Calculated properties

| Compound | Space group | System | Theory | Result | measured |
|---|---|---|---|---|---|
| HfPdCu | P4/nmm, no. 129 | neutral Pd-on-Hf antisite (Pd_Hf), calculated in a cell of 24 atoms | DFT-HSE06 | D(E) averaged from about 0.4 eV below to about 0.4 eV above E_F 0.367 states/eV per atom | - |
| L12 FePd₃ | - | - | rev-vdW-DF2 | maximum site-projected spin moment 3.212 μ_B | ordered moment 2.73 μB (AuCu3 type, for Fe, literature value, atomic order possibly incomplete) |